Simulation summary

compound & symmetry & case & functional & remark & result \\
\hline
Si-terminated bare CoSi$_{2}$(111) surface (outermost trilayer Si-Co-Si) & - & Ru atom (in O3Ru; bonded to 3 O, and to Si and 2 Co of the surface) of reacted RuO4 (split into O3Ru (on Co and Si) and O (on Co and Si)), adsorption density 0.91 nm⁻² & r2SCAN+rVV10 & other products may be lower & shortest bond length Ru-O 2.01 Å; longest bond length Ru-O 2.10 Å; bond length Ru-Si (to the surface) 2.36 Å; shortest bond length Ru-Co (to the surface) 2.59 Å; longest bond length Ru-Co (to the surface) 2.62 Å; height above the adsorbate-free surface's top heavy atom 0.9 Å \\
amorphous In-Zn oxide (In:Zn = 1:2) & - & H on metal at an O vacancy holding one H (charge +1) & r2SCAN meta-GGA & such values missed their lab check, which had only other elements; a learned potential made the glass; some sites include a lasting rearrangement of the glass & size of the quadrupole coupling C_Q of ²H (mean over the 6 sites where it's bonded to 2 Zn) 0.054 MHz; size of the quadrupole coupling C_Q of ²H (mean over the 3 sites where it's bonded to 3 Zn) 0.042 MHz \\
oxygen-vacancy–hydrogen complex near the interface of an amorphous HfO$_{2}$ film on amorphous InGaZn$_{4}$O$_{7}$ & - & 1.8 angstroms inside the HfO$_{2}$ (amorphous) from interface 1 & HSE06 hybrid DFT & one site in one model; one charge is only metastable; the passivant doesn't stay bonded at the defect; the defect moves or rebonds away from this site; includes a wider rearrangement of the stack; this method missed its lab check & transition level above valence band of amorphous InGaZn4O7 (+3/+2) 5.61 eV \\
HfAl$_{3}$ & I4/mmm, tetragonal & isolated [110] nanowire with a diameter of 0.79 nm, made, D022 structure, 16 atoms per repeat unit (Al$_{12}$Hf$_{4}$), 300 K, current along the wire axis, projected onto atomic spheres & r2SCAN meta-GGA & magnetic here, unlike the bulk, perhaps spuriously; another spin state competes; very sensitive to the Fermi level & share of the ballistic conductance (on the undercoordinated atoms) 98.0 % \\
Br/Mo(211) with 1.0 Br atoms nm⁻² adsorbed on the originally clean surface & - & reaction HBr(g) → Br(surface) + 1/2 H2(g), 0.97 nm² slab cell & rev-vdW-DF2//r2SCAN+rVV10 & r2SCAN+rVV10 missed its lab check; r2SCAN+rVV10's magnetism here may be an artefact & mean reaction energy (from zero up to this coverage) -2.56 eV \\
substitutional S on the Te site in freestanding GaTe monolayer & - & - & HSE06 hybrid DFT & - & most stable charge with Fermi level in mid gap 0.00 e; only stable charge 0.00 e \\
free-standing puckered GeSe ML with S at one Se site & - & - & r2SCAN+rVV10+SOC & the same atoms are lower as another defect; an unsure charge correction; such values missed their lab check & transition level above valence band (0/-2) 2.10 eV; transition level below conduction band (0/-2) -0.53 eV; transition level relative to the vacuum level (0/-2) -2.87 eV \\
alpha-quartz SiO$_{2}$ & - & As$_{Si}$–C$_{O}$ center, net spin moment: 1 μB for charge 0, 0 μB for charge -1 & HSE06 hybrid DFT & it has rearranged away from the named sites; such energies were too low in their lab check & vertical emission energy if radiative (electron capture at charge 0) 1.34 eV; vertical photoionization energy (electron release from charge -1) 3.78 eV; vertical emission energy if radiative (hole capture at charge -1) 4.04 eV; vertical photoionization energy (hole release from charge 0) 6.49 eV \\